## NO on bare tetragonal rutile SnO₂(110), associative (non-dissociative) adsorption at 0.78 nm⁻²
r²SCAN+rVV10 results
remark: a self-trapped state could be lower; the gap nearly closes, so it's sensitive to the cell and method
E_ads,nl (nonlocal dispersion part of the adsorption energy): -0.13 eV
ΔZPE_ads: 0.06 eV
highest-frequency harmonic mode of the adsorbate: 1861 cm-1